Simulation summary

compound; space group; system; theory; remark; result
Sb₄Se₃Te₃; -; 2D slab, -1.5% in-plane biaxial strain; PBE; -; "hole eff. mass (directional harmonic avg.) 0.201 m_e; strain energy 3.581 meV per atom; average in-plane stress (tensile positive) -1.266 N/m"
rhombohedral Fe₃GaBi; R3̄m, no. 166; -; PET-OMat-S (machine-learned potential); -; formation energy per atom 0.1 eV/atom
WSSe; -; 2D slab, uniaxially strained by +1.5% along a shortest lattice vector, transverse dimensions unchanged; r2SCAN; doubtful; ionization potential 5.3 eV
tetragonal HZO; P4̄m2, no. 115; applied [001]–[110] shear of +4.5%; r2SCAN; -; calculated energy gap 4.8 eV